Calculated properties

GAM gives monoclinic Zn₂SnGeN₄ (Pc, monoclinic) (remark: doubtful: it includes the strain energy of another functional's geometry) a formation energy referenced to the Pna21 phases of ZnGeN₂ and ZnSnN₂ of 5.604 meV/atom.

HSE06 gives triclinic Zn₄Sn₃GeN₈ (P1, triclinic) (remark: doubtful: it includes the strain energy of another functional's geometry) a formation energy referenced to the Pna21 phases of ZnGeN₂ and ZnSnN₂ of 9.757 meV/atom.